{"formula": "amorphous InGaZnO4 (cooled at 270 K/ps)", "case": "nearest metal to an H on metal at an O vacancy holding one H (charge -1; with two electrons trapped on metals)", "xc": "LAK on r2SCAN geometries", "remark": "such values missed their lab check; a learned potential made the glass; most sites may ionize in a larger cell; most sites include a lasting rearrangement of the glass; most sites are probably less stable than at charge +1", "⁶⁷Zn nuclear quadrupole coupling constant C_Q (mean absolute value, 7 sites with Zn in that position) [MHz]": 25.8, "min abs(C_Q) of ⁶⁷Zn over 7 sites where the atom is Zn [MHz]": 16.8, "largest absolute ⁶⁷Zn quadrupole coupling constant C_Q among 7 sites occupied by Zn [MHz]": 44.7, "standard deviation (1σ) of the magnitude of the ⁶⁷Zn quadrupolar coupling constant C_Q over 7 Zn sites [MHz]": 10.3}
{"formula": "amorphous phase of In-Ga-Zn-O with 4:2:3 cation stoichiometry", "case": "metal with a share of the trapped electrons at interstitial H (charge -1; with two electrons trapped on metals)", "xc": "r²SCAN", "remark": "such values missed their lab check; a learned potential made the glass; most sites may ionize in a larger cell; some sites include a lasting rearrangement of the glass; most sites are probably less stable than at charge +1", "⁶⁷Zn nuclear quadrupole coupling constant C_Q (mean absolute value, 5 sites with Zn in that position) [MHz]": 18.5, "min abs(C_Q) of ⁶⁷Zn over 5 sites where the atom is Zn [MHz]": 9.2, "largest absolute ⁶⁷Zn quadrupole coupling constant C_Q among 5 sites occupied by Zn [MHz]": 29.0, "standard deviation (1σ) of the magnitude of the ⁶⁷Zn quadrupolar coupling constant C_Q over 5 Zn sites [MHz]": 7.5}